## structural model 3 of SiO2 on (001)-oriented Si, Si dangling bond (backed by three Si, a centre of the Pb family) with added Cl (charge 0; 0.2 Å into the Si from the interface; nearest its centre are Si at 1.0 Å, Cl at 1.0 Å and Si at 2.7 Å) in a stack
PBEsol on HSE06 geometries results
remark: atoms' shifts narrowly missed their lab check; one small model of the interface
defect-induced initial-state O 1s binding-energy shift averaged over 3 atoms 3.8 Å from the defect center: -0.04 eV
defect-induced initial-state Si 2p binding-energy shift averaged over 2 atoms 3.9 Å from the defect center: -0.01 eV
defect-induced initial-state Si 2p binding-energy shift averaged over 2 atoms 4.0 Å from the defect center: 0.00 eV
defect-induced initial-state O 1s core-level shift for one atom 4.0 Å from the defect center: -0.01 eV
defect-induced initial-state O 1s core-level shift for one atom 4.3 Å from the defect center: -0.01 eV
defect-induced initial-state Si 2p core-level shift for one atom 4.6 Å from the defect center: -0.02 eV

## (001)-oriented monoclinic HfO2 on amorphous SiO2, O vacancy (charge +2; 3.5 Å into the amorphous SiO2 from the interface; nearest its centre are Si at 2.2 Å, O at 2.4 Å and O at 2.6 Å) in a stack
PBEsol on HSE06 geometries results
remark: atoms' shifts narrowly missed their lab check; one small model of the interface; includes a wider rearrangement of the stack; atoms move off their sites
defect-induced initial-state O 1s binding-energy shift for one atom 4.1 Å from the defect center (lower-valued of 2 site types at that distance): 0.40 eV
defect-induced ΔEB(O 1s) (initial state, one atom 4.1 Å from the defect center, higher of 2 distinct values there): 1.94 eV
defect-induced initial-state Si 2p core-level shift for one atom 4.1 Å from the defect center: 0.99 eV
defect-induced initial-state O 1s core-level shift for one atom 4.3 Å from the defect center: 0.90 eV

## SiO2-covered 4H-SiC(1-100), interstitial H (charge +1; 0.5 Å into the amorphous SiO2 from the interface; nearest its centre are H at 0.0 Å, O at 1.0 Å and O at 1.5 Å) in a stack
PBEsol on HSE06 geometries results
remark: atoms' shifts narrowly missed their lab check; one small model of the interface
defect-induced initial-state O 1s core-level shift for one atom 1.0 Å from the defect center: 2.69 eV
defect-induced initial-state O 1s core-level shift for one atom 1.5 Å from the defect center: 1.53 eV
defect-induced initial-state C 1s core-level shift for one atom 2.2 Å from the defect center: 1.09 eV
defect-induced initial-state Si 2p core-level shift for one atom 2.4 Å from the defect center: 1.18 eV
defect-induced initial-state Si 2p core-level shift for one atom 2.5 Å from the defect center: 0.74 eV
defect-induced initial-state Si 2p core-level shift for one atom 2.6 Å from the defect center: 0.88 eV

## bilayer of a-Al2O3 on top of a-SiO2, O vacancy (charge 0; 1.7 Å into the amorphous SiO2 from the interface; nearest its centre are Si at 1.4 Å, Si at 1.4 Å and O at 2.2 Å) in a stack
PBEsol on HSE06 geometries results
remark: atoms' shifts narrowly missed their lab check; one small model of the interface
defect-induced initial-state O 1s binding-energy shift for one atom 2.8 Å from the defect center (lower-valued of 2 site types at that distance): -0.11 eV
defect-induced ΔEB(O 1s) (initial state, one atom 2.8 Å from the defect center, higher of 2 distinct values there): 0.21 eV
defect-induced initial-state O 1s core-level shift for one atom 3.0 Å from the defect center: 0.17 eV
defect-induced initial-state Si 2p binding-energy shift averaged over 2 atoms 3.4 Å from the defect center: 0.12 eV
defect-induced initial-state O 1s core-level shift for one atom 3.4 Å from the defect center: 0.09 eV
defect-induced initial-state Si 2p core-level shift for one atom 3.7 Å from the defect center: 0.10 eV

## HfSiO4/Si(001) interface, Si dangling bond (backed by three Si) (charge +1; 1.0 Å into the Si from the interface; nearest its centre are Si at 0.0 Å, Si at 2.3 Å and Si at 2.3 Å) in a stack
PBEsol on HSE06 geometries results
remark: atoms' shifts narrowly missed their lab check; one small model of the interface
defect-induced initial-state O 1s binding-energy shift for one atom 4.3 Å from the defect center (lower-valued of 2 site types at that distance): 0.14 eV
defect-induced ΔEB(O 1s) (initial state, one atom 4.3 Å from the defect center, higher of 2 distinct values there): 0.31 eV

## amorphous SiO2 on amorphous InGaZnO4 (model 2), O vacancy (charge +2; 4.4 Å into the amorphous SiO2 from the interface; nearest its centre are O at 1.7 Å, Si at 2.1 Å and O at 2.7 Å) in a stack
PBEsol on HSE06 geometries results
remark: atoms' shifts narrowly missed their lab check; one small model of the interface; not converged with the cell's size
defect-induced initial-state O 1s core-level shift for one atom 3.0 Å from the defect center: 1.94 eV
defect-induced initial-state O 1s binding-energy shift for one atom 3.1 Å from the defect center (lower-valued of 2 site types at that distance): 1.41 eV
defect-induced ΔEB(O 1s) (initial state, one atom 3.1 Å from the defect center, higher of 2 distinct values there): 2.14 eV
defect-induced initial-state O 1s binding-energy shift for one atom 3.2 Å from the defect center (lower-valued of 2 site types at that distance): 0.48 eV
defect-induced ΔEB(O 1s) (initial state, one atom 3.2 Å from the defect center, higher of 2 distinct values there): 0.71 eV
defect-induced initial-state O 1s core-level shift for one atom 3.5 Å from the defect center: 1.56 eV

## Si4O5N2 on Si(001), Si dangling bond (backed by two N and one O) with B in place of the Si (charge 0; 1.6 Å into the amorphous Si4O5N2 from the interface; nearest its centre are B at 0.0 Å, O at 1.4 Å and N at 1.5 Å) in a stack
PBEsol on HSE06 geometries results
remark: atoms' shifts narrowly missed their lab check; one small model of the interface
defect-induced initial-state O 1s binding-energy shift for one atom 3.6 Å from the defect center (lower-valued of 2 site types at that distance): -0.08 eV
defect-induced ΔEB(O 1s) (initial state, one atom 3.6 Å from the defect center, higher of 2 distinct values there): 0.01 eV
defect-induced initial-state O 1s core-level shift for one atom 3.8 Å from the defect center: -0.04 eV

## bilayer of a-HfO2 on top of a-Al2O3, O vacancy (charge +2; 1.9 Å into the amorphous Al2O3 from the interface; nearest its centre are O at 1.8 Å, Al at 2.0 Å and O at 2.0 Å) in a stack
PBEsol on HSE06 geometries results
remark: atoms' shifts narrowly missed their lab check; one small model of the interface; includes a wider rearrangement of the stack
defect-induced initial-state O 1s core-level shift for one atom 1.8 Å from the defect center: 1.13 eV
defect-induced initial-state Al 2p binding-energy shift averaged over 2 atoms 2.0 Å from the defect center: 0.32 eV
defect-induced initial-state O 1s core-level shift for one atom 2.0 Å from the defect center: 0.44 eV
defect-induced initial-state O 1s core-level shift for one atom 2.1 Å from the defect center: 0.32 eV
defect-induced initial-state Al 2p core-level shift for one atom 2.2 Å from the defect center: 0.24 eV
defect-induced initial-state O 1s core-level shift for one atom 2.3 Å from the defect center: 0.88 eV

## amorphous HfO2 sandwiched between TiN(001) electrodes with 5.2 additional O atoms/nm², Mg on Hf's site (3.1 Å into the amorphous HfO2 from the electrode's outer plane; nearest its centre are Mg at 0.0 Å, O at 1.9 Å and O at 2.0 Å) in a stack
PBEsol on r2SCAN geometries results
remark: atoms' shifts narrowly missed their lab check; one small model of the interface; the stack has a lower, rebuilt form
defect-induced initial-state O 1s core-level shift for one atom 1.9 Å from the defect center: -0.62 eV
initial-state ΔBE(O 1s) due to the defect (single atom, 3rd highest ΔBE of 3 site types 2.0 Å from defect center): -0.46 eV
defect-induced O 1s XPS binding energy shift in the initial-state approximation for an atom located 2.0 Å from the center of the defect, ranked 2nd of the 3 types there in descending order of value: -0.23 eV
defect-induced O 1s core-level binding energy shift (initial-state approximation, single atom at 2.0 Å from the defect centre, highest-valued of 3 groups there): -0.02 eV
defect-induced initial-state O 1s core-level shift for one atom 2.1 Å from the defect center: -0.19 eV
defect-induced initial-state O 1s core-level shift for one atom 3.0 Å from the defect center: -0.33 eV

## amorphous ZrO2 on amorphous Al2O3, O vacancy (charge 0; 1.7 Å into the amorphous ZrO2 from the interface; nearest its centre are Al at 1.6 Å, Zr at 2.2 Å and Zr at 2.2 Å) in a stack
PBEsol on HSE06 geometries results
remark: atoms' shifts narrowly missed their lab check; one small model of the interface
defect-induced initial-state O 1s binding-energy shift averaged over 2 atoms 3.0 Å from the defect center: 0.06 eV
defect-induced initial-state O 1s core-level shift for one atom 3.1 Å from the defect center: -0.05 eV
defect-induced initial-state O 1s core-level shift for one atom 3.2 Å from the defect center: -0.01 eV
defect-induced initial-state O 1s core-level shift for one atom 3.3 Å from the defect center: -0.52 eV
defect-induced initial-state O 1s binding-energy shift averaged over 2 atoms 3.5 Å from the defect center: 0.05 eV
defect-induced initial-state Al 2p core-level shift for one atom 3.6 Å from the defect center: -0.01 eV

## amorphous Al2O3 on amorphous In3GaZn2O8, O vacancy with added NH (charge 0; 1.1 Å into the amorphous In3GaZn2O8 from the interface; nearest its centre are N at 0.5 Å, H at 0.5 Å and Ga at 2.1 Å) in a stack
PBEsol on HSE06 geometries results
remark: atoms' shifts narrowly missed their lab check; one small model of the interface
defect-induced ΔEB(O 1s) (initial state, one atom 2.9 Å from the defect center, higher of 2 distinct values there): 0.02 eV
defect-induced initial-state O 1s binding-energy shift for one atom 3.0 Å from the defect center (lower-valued of 2 site types at that distance): -0.12 eV
defect-induced ΔEB(O 1s) (initial state, one atom 3.0 Å from the defect center, higher of 2 distinct values there): 0.03 eV
defect-induced initial-state O 1s binding-energy shift for one atom 3.4 Å from the defect center (lower-valued of 2 site types at that distance): -0.32 eV
defect-induced ΔEB(O 1s) (initial state, one atom 3.4 Å from the defect center, higher of 2 distinct values there): 0.06 eV
defect-induced initial-state Al 2p core-level shift for one atom 3.4 Å from the defect center: -0.02 eV

## bilayer of a-Al2O3 on top of a-InGaZnO4, O vacancy with added N (charge +2; spin moment 1 μB; 2.6 Å into the amorphous InGaZnO4 from the interface; nearest its centre are N at 0.0 Å, O at 1.3 Å and Ga at 1.9 Å) in a stack
PBEsol on HSE06 geometries results
remark: atoms' shifts narrowly missed their lab check; one small model of the interface; includes a wider rearrangement of the stack; atoms move off their sites
defect-induced ΔEB(O 1s) (initial state, one atom 3.5 Å from the defect center, higher of 2 distinct values there): 0.42 eV
defect-induced initial-state Zn 2p core-level shift for one atom 3.6 Å from the defect center: 0.22 eV
defect-induced initial-state Ga 2p core-level shift for one atom 3.7 Å from the defect center: 0.03 eV
defect-induced initial-state O 1s core-level shift for one atom 3.7 Å from the defect center: 0.23 eV

## bilayer of a-HfO2 on top of a-In3GaZn2O8, O vacancy with added H (charge +1; 0.4 Å into the amorphous HfO2 from the interface; nearest its centre are H at 0.0 Å, O at 1.0 Å and O at 1.8 Å) in a stack
PBEsol on HSE06 geometries results
remark: atoms' shifts narrowly missed their lab check; one small model of the interface; atoms move off their sites; the passivant doesn't stay bonded at the defect
defect-induced initial-state O 1s core-level shift for one atom 3.2 Å from the defect center: 0.10 eV
defect-induced initial-state O 1s core-level shift for one atom 3.3 Å from the defect center: 0.24 eV
defect-induced initial-state O 1s core-level shift for one atom 3.4 Å from the defect center: 0.41 eV
defect-induced initial-state O 1s core-level shift for one atom 3.5 Å from the defect center: 0.24 eV

## a-Al2O3 on monolayer MoS2, O dangling bond (backed by one Al) (charge +1; 0.2 Å into the amorphous Al2O3 from the interface; nearest its centre are O at 0.0 Å, S at 1.5 Å and Al at 1.9 Å) in a stack
PBEsol on HSE06+D3(BJ) geometries results
remark: atoms' shifts narrowly missed their lab check; one small model of the interface; atoms move off their sites
defect-induced initial-state O 1s core-level shift for one atom 0.0 Å from the defect center: 2.09 eV
defect-induced initial-state S 2p core-level shift for one atom 1.5 Å from the defect center: 2.49 eV
defect-induced initial-state Al 2p core-level shift for one atom 1.9 Å from the defect center: 1.00 eV
defect-induced initial-state O 1s core-level shift for one atom 2.6 Å from the defect center: -0.09 eV
defect-induced initial-state O 1s core-level shift for one atom 2.8 Å from the defect center: 0.43 eV
defect-induced initial-state O 1s core-level shift for one atom 3.0 Å from the defect center: -0.06 eV

## amorphous HfO2 sandwiched between TaN(001) electrodes with 4.8 additional O atoms/nm², O vacancy (2.0 Å into the amorphous HfO2 from the electrode's outer plane; nearest its centre are N at 1.2 Å, O at 1.8 Å and Ta at 2.0 Å) in a stack
PBEsol on r2SCAN geometries results
remark: atoms' shifts narrowly missed their lab check; one small model of the interface; the stack has a lower, rebuilt form; includes a wider rearrangement of the stack; atoms move off their sites; a lower structure may be missing
defect-induced initial-state O 1s core-level shift for one atom 2.8 Å from the defect center: 0.03 eV
defect-induced initial-state O 1s core-level shift for one atom 2.9 Å from the defect center: 0.12 eV
defect-induced initial-state N 1s core-level shift for one atom 3.1 Å from the defect center: 0.40 eV
defect-induced initial-state Ta 4f core-level shift for one atom 3.2 Å from the defect center: 0.39 eV
defect-induced initial-state N 1s core-level shift for one atom 3.2 Å from the defect center: -0.25 eV
defect-induced initial-state O 1s core-level shift for one atom 3.4 Å from the defect center: 0.10 eV

## orthorhombic-phase (100) Hf0.5Zr0.5O2 on top of a-SiO2, interstitial H (charge -1; 4.1 Å into the orthorhombic Hf0.5Zr0.5O2 from the interface; nearest its centre are H at 0.0 Å, Hf at 2.0 Å and O at 2.1 Å) in a stack
PBEsol on HSE06 geometries results
remark: atoms' shifts narrowly missed their lab check; one small model of the interface; the alloy is an ordered stand-in
defect-induced O 1s core-level binding energy shift (initial-state approximation, single atom at 2.3 Å from the defect centre, highest-valued of 3 groups there): -0.02 eV
defect-induced initial-state O 1s core-level shift for one atom 2.7 Å from the defect center: -0.01 eV
defect-induced initial-state O 1s binding-energy shift for one atom 2.8 Å from the defect center (lower-valued of 2 site types at that distance): -0.11 eV
defect-induced ΔEB(O 1s) (initial state, one atom 2.8 Å from the defect center, higher of 2 distinct values there): 0.02 eV
defect-induced initial-state Zr 3d core-level shift for one atom 2.9 Å from the defect center: -0.12 eV
defect-induced initial-state Zr 3d core-level shift for one atom 3.0 Å from the defect center: -0.10 eV

## amorphous Al2O3 between Mo(110) electrodes with 6.2 more O per nm², Si on Al's site (2.9 Å into the amorphous Al2O3 from the electrode's outer plane; nearest its centre are Si at 0.0 Å, O at 1.6 Å and O at 1.6 Å) in a stack
PBEsol on r2SCAN geometries results
remark: atoms' shifts narrowly missed their lab check; one small model of the interface; the stack has a lower, rebuilt form; includes a wider rearrangement of the stack
initial-state ΔBE(O 1s) due to the defect (single atom, 3rd highest ΔBE of 3 site types 1.6 Å from defect center): 0.07 eV
defect-induced O 1s XPS binding energy shift in the initial-state approximation for an atom located 1.6 Å from the center of the defect, ranked 2nd of the 3 types there in descending order of value: 0.87 eV
initial-state O 1s binding-energy shift caused by the defect (mean over 2 atoms 1.6 Å from the defect's centre, the highest in value of 3 sorts there): 1.60 eV
defect-induced initial-state Al 2p core-level shift for one atom 2.7 Å from the defect center: 0.64 eV
defect-induced initial-state Al 2p core-level shift for one atom 3.0 Å from the defect center: 0.44 eV
defect-induced initial-state Al 2p binding-energy shift for one atom 3.1 Å from the defect center (lower-valued of 2 site types at that distance): 0.35 eV

## Al2O3/Al0.25Ga0.75N(0001) stack, O vacancy (charge +1; spin moment 1 μB; 4.8 Å into the amorphous Al2O3 from the interface at the Ga face (0001) of Al0.25Ga0.75N; nearest its centre are O at 1.5 Å, Al at 1.6 Å and Al at 1.9 Å) in a stack
PBEsol on HSE06 geometries results
remark: atoms' shifts narrowly missed their lab check; one small model of the interface; the glass has partly ordered; atoms move off their sites
defect-induced initial-state O 1s core-level shift for one atom 3.2 Å from the defect center: 0.29 eV
defect-induced initial-state Al 2p core-level shift for one atom 3.4 Å from the defect center: 0.33 eV
defect-induced initial-state O 1s core-level shift for one atom 3.5 Å from the defect center: 0.47 eV
defect-induced initial-state O 1s core-level shift for one atom 3.6 Å from the defect center: 0.04 eV

## bilayer of a-HfO2 on top of a-InGaZnO4, interstitial H (charge +1; 0.4 Å into the amorphous HfO2 from the interface; nearest its centre are H at 0.0 Å, O at 1.0 Å and O at 2.2 Å) in a stack
PBEsol on HSE06 geometries results
remark: atoms' shifts narrowly missed their lab check; one small model of the interface; includes a wider rearrangement of the stack
defect-induced initial-state O 1s core-level shift for one atom 1.0 Å from the defect center: 0.71 eV
defect-induced initial-state O 1s binding-energy shift averaged over 2 atoms 2.2 Å from the defect center: 0.14 eV
defect-induced initial-state O 1s binding-energy shift for one atom 2.5 Å from the defect center (lower-valued of 2 site types at that distance): 0.19 eV
defect-induced ΔEB(O 1s) (initial state, one atom 2.5 Å from the defect center, higher of 2 distinct values there): 0.28 eV
defect-induced initial-state Hf 4f binding-energy shift for one atom 2.5 Å from the defect center (lower-valued of 2 site types at that distance): 0.24 eV
defect-induced ΔEB(Hf 4f) (initial state, one atom 2.5 Å from the defect center, higher of 2 distinct values there): 0.46 eV

## m-ZrO2(010) with TiN(001) top and bottom electrodes and 5.5 additional O atoms per nm², Ti vacancy (in the electrode's outer plane; nearest its centre are Ti at 1.7 Å, O at 2.0 Å and N at 2.2 Å) in a stack
PBEsol on r2SCAN geometries results
remark: atoms' shifts narrowly missed their lab check; one small model of the interface; includes a wider rearrangement of the stack; atoms move off their sites
defect-induced initial-state O 1s core-level shift for one atom 3.3 Å from the defect center: 0.05 eV
defect-induced initial-state Zr 3d core-level shift for one atom 3.4 Å from the defect center: 0.07 eV
defect-induced initial-state O 1s core-level shift for one atom 3.5 Å from the defect center: 0.07 eV

## bilayer of a-HfO2 on top of a-InGa3Zn2O8, C on O's site with added H (charge +4; spin moment 1 μB; 1.0 Å into the amorphous InGa3Zn2O8 from the interface; nearest its centre are O at 1.2 Å, O at 1.9 Å and C at 2.0 Å) in a stack
PBEsol on HSE06 geometries results
remark: atoms' shifts narrowly missed their lab check; one small model of the interface; includes a wider rearrangement of the stack; atoms move off their sites; a lower structure may be missing
defect-induced initial-state O 1s core-level shift for one atom 1.2 Å from the defect center: 3.60 eV
defect-induced initial-state O 1s core-level shift for one atom 1.9 Å from the defect center: 1.08 eV
defect-induced initial-state Zn 2p core-level shift for one atom 2.4 Å from the defect center: 0.76 eV
defect-induced initial-state Ga 2p core-level shift for one atom 2.5 Å from the defect center: 0.81 eV
defect-induced initial-state Zn 2p core-level shift for one atom 2.9 Å from the defect center: 1.17 eV
defect-induced initial-state In 3d core-level shift for one atom 3.1 Å from the defect center: 0.67 eV

## W(110)–amorphous Al2O3–W(110) junction with O added at an areal density of 6.2 nm⁻², Cl on O's site (1.8 Å into the amorphous Al2O3 from the electrode's outer plane; nearest its centre are Cl at 0.0 Å, W at 2.4 Å and W at 2.4 Å) in a stack
PBEsol on r2SCAN geometries results
remark: atoms' shifts narrowly missed their lab check; one small model of the interface; the stack has a lower, rebuilt form; includes a wider rearrangement of the stack; atoms move off their sites
defect-induced initial-state O 1s binding-energy shift for one atom 2.9 Å from the defect center (lower-valued of 2 site types at that distance): -0.36 eV
defect-induced ΔEB(O 1s) (initial state, one atom 2.9 Å from the defect center, higher of 2 distinct values there): -0.10 eV
initial-state ΔBE(O 1s) due to the defect (single atom, 3rd highest ΔBE of 3 site types 3.0 Å from defect center): -1.02 eV
defect-induced O 1s XPS binding energy shift in the initial-state approximation for an atom located 3.0 Å from the center of the defect, ranked 2nd of the 3 types there in descending order of value: -0.16 eV
defect-induced O 1s core-level binding energy shift (initial-state approximation, single atom at 3.0 Å from the defect centre, highest-valued of 3 groups there): 0.90 eV
defect-induced initial-state Al 2p core-level shift for one atom 3.0 Å from the defect center: -0.20 eV

## HfO2 on Si(001), Si dangling bond (backed by three Si) with added Cl (charge 0; 0.3 Å into the amorphous HfO2 from the interface; nearest its centre are Cl at 1.0 Å, Si at 1.0 Å and Si at 2.6 Å) in a stack
PBEsol on HSE06 geometries results
remark: atoms' shifts narrowly missed their lab check; one small model of the interface
defect-induced initial-state O 1s core-level shift for one atom 4.1 Å from the defect center: -0.02 eV
defect-induced initial-state Hf 4f core-level shift for one atom 4.2 Å from the defect center: 0.02 eV
defect-induced initial-state Si 2p binding-energy shift for one atom 4.2 Å from the defect center (lower-valued of 2 site types at that distance): -0.06 eV
defect-induced ΔEB(Si 2p) (initial state, one atom 4.2 Å from the defect center, higher of 2 distinct values there): 0.06 eV
defect-induced initial-state Hf 4f core-level shift for one atom 4.3 Å from the defect center: 0.02 eV
defect-induced initial-state Hf 4f core-level shift for one atom 4.6 Å from the defect center: -0.01 eV

## amorphous HfO2 and amorphous SiO2 between TiN(001) electrodes with 1.7 more O per nm², interstitial O (2.0 Å into the amorphous HfO2 from the electrode's outer plane; nearest its centre are O at 0.0 Å, Ti at 2.0 Å and Hf at 2.1 Å) in a stack
PBEsol on r2SCAN geometries results
remark: atoms' shifts narrowly missed their lab check; one small model of the interface; includes a wider rearrangement of the stack; atoms move off their sites
defect-induced initial-state O 1s binding-energy shift for one atom 2.9 Å from the defect center (lower-valued of 2 site types at that distance): -0.45 eV
defect-induced ΔEB(O 1s) (initial state, one atom 2.9 Å from the defect center, higher of 2 distinct values there): -0.26 eV
defect-induced initial-state O 1s core-level shift for one atom 3.0 Å from the defect center: -0.20 eV
defect-induced initial-state N 1s core-level shift for one atom 3.1 Å from the defect center: -0.02 eV
defect-induced initial-state O 1s core-level shift for one atom 3.2 Å from the defect center: -0.02 eV
defect-induced initial-state Hf 4f core-level shift for one atom 3.2 Å from the defect center: -0.33 eV

## amorphous Al2O3 sandwiched between TiN(001) electrodes with 5.2 additional O atoms/nm², interstitial H (2.5 Å into the amorphous Al2O3 from the electrode's outer plane; nearest its centre are H at 0.0 Å, O at 1.0 Å and O at 1.5 Å) in a stack
PBEsol on r2SCAN geometries results
remark: atoms' shifts narrowly missed their lab check; one small model of the interface; the stack has a lower, rebuilt form
defect-induced initial-state O 1s core-level shift for one atom 1.0 Å from the defect center: 1.94 eV
defect-induced initial-state O 1s core-level shift for one atom 1.5 Å from the defect center: 0.35 eV
defect-induced initial-state Al 2p core-level shift for one atom 2.1 Å from the defect center: 0.76 eV
defect-induced initial-state Al 2p core-level shift for one atom 2.3 Å from the defect center: 0.48 eV
defect-induced initial-state O 1s core-level shift for one atom 2.4 Å from the defect center: 0.03 eV
defect-induced initial-state Al 2p core-level shift for one atom 2.4 Å from the defect center: 0.43 eV

## bilayer of a-Al2O3 on top of a-InGaZn4O7, C on O's site with added H (charge +3; 1.8 Å into the amorphous InGaZn4O7 from the interface; nearest its centre are C at 0.6 Å, H at 0.6 Å and O at 1.5 Å) in a stack
PBEsol on HSE06 geometries results
remark: atoms' shifts narrowly missed their lab check; one small model of the interface; includes a wider rearrangement of the stack; a lower structure may be missing
initial-state O 1s binding-energy shift caused by the defect (mean over 2 atoms 3.5 Å from the defect's centre, the 2nd highest in value of 3 sorts there): 0.41 eV
defect-induced O 1s core-level binding energy shift (initial-state approximation, single atom at 3.5 Å from the defect centre, highest-valued of 3 groups there): 0.77 eV
defect-induced initial-state Zn 2p core-level shift for one atom 3.5 Å from the defect center: 0.87 eV
defect-induced initial-state O 1s core-level shift for one atom 4.1 Å from the defect center: 2.49 eV

## bilayer of a-Al2O3 on top of a-InGa3Zn2O8, interstitial H (charge +1; 0.7 Å into the amorphous InGa3Zn2O8 from the interface; nearest its centre are H at 0.0 Å, O at 1.0 Å and O at 2.0 Å) in a stack
PBEsol on HSE06 geometries results
remark: atoms' shifts narrowly missed their lab check; one small model of the interface; includes a wider rearrangement of the stack
defect-induced initial-state O 1s core-level shift for one atom 2.8 Å from the defect center: 0.29 eV
defect-induced initial-state O 1s core-level shift for one atom 2.9 Å from the defect center: 0.46 eV
defect-induced initial-state O 1s binding-energy shift for one atom 3.0 Å from the defect center (lower-valued of 2 site types at that distance): 0.15 eV
defect-induced ΔEB(O 1s) (initial state, one atom 3.0 Å from the defect center, higher of 2 distinct values there): 1.56 eV
defect-induced initial-state Zn 2p core-level shift for one atom 3.0 Å from the defect center: 0.49 eV
defect-induced initial-state Al 2p core-level shift for one atom 3.2 Å from the defect center: 0.30 eV